Calculated properties

We ran rev-vdW-DF2 on W(CH3)6 adsorbed on Si-terminated tetragonal WSi2(112) precovered with 4.8 I per nm² (1.24 nm² cell) and found that its longest W-C bond length in the adsorbate is 2.19 Å.